Relaxed structures from a DFT study of a free-standing 3.15 nm thick (100) film of PtAl2 (Fm-3m); 21 atomic layers, both faces Al-terminated

They can include metastable forms, forms that only their symmetry keeps from distorting, and reference structures, such as a clean host or a free molecule. Many lattices were held, and may come from another functional.

A film (22 Al and 10 Pt atoms), relaxed in PBEsol:
32
Lattice="4.172 0 0 0 4.172 0 0 0 44.5" pbc="T T F"
Al 2.086 0 7.568
Al 0 2.086 7.568
Pt 2.086 2.086 8.887
Al 2.086 0 10.451
Al 0 2.086 10.451
Pt 0 0 11.916
Al 2.086 0 13.383
Al 0 2.086 13.383
Pt 2.086 2.086 14.877
Al 2.086 0 16.35
Al 0 2.086 16.35
Pt 0 0 17.816
Al 2.086 0 19.307
Al 0 2.086 19.307
Pt 2.086 2.086 20.77
Al 2.086 0 22.25
Al 0 2.086 22.25
Pt 0 0 23.73
Al 2.086 0 25.193
Al 0 2.086 25.193
Pt 2.086 2.086 26.684
Al 2.086 0 28.15
Al 0 2.086 28.15
Pt 0 0 29.623
Al 2.086 0 31.117
Al 0 2.086 31.117
Pt 2.086 2.086 32.584
Al 2.086 0 34.049
Al 0 2.086 34.049
Pt 0 0 35.613
Al 2.086 0 36.932
Al 0 2.086 36.932

A film (22 Al and 10 Pt atoms), relaxed in r2SCAN:
32
Lattice="4.172 0 0 0 4.172 0 0 0 44.5" pbc="T T F"
Al 2.086 0 7.574
Al 0 2.086 7.574
Pt 2.086 2.086 8.881
Al 2.086 0 10.444
Al 0 2.086 10.444
Pt 0 0 11.921
Al 2.086 0 13.388
Al 0 2.086 13.388
Pt 2.086 2.086 14.878
Al 2.086 0 16.351
Al 0 2.086 16.351
Pt 0 0 17.823
Al 2.086 0 19.299
Al 0 2.086 19.299
Pt 2.086 2.086 20.774
Al 2.086 0 22.25
Al 0 2.086 22.25
Pt 0 0 23.726
Al 2.086 0 25.201
Al 0 2.086 25.201
Pt 2.086 2.086 26.677
Al 2.086 0 28.149
Al 0 2.086 28.149
Pt 0 0 29.622
Al 2.086 0 31.112
Al 0 2.086 31.112
Pt 2.086 2.086 32.579
Al 2.086 0 34.056
Al 0 2.086 34.056
Pt 0 0 35.619
Al 2.086 0 36.926
Al 0 2.086 36.926
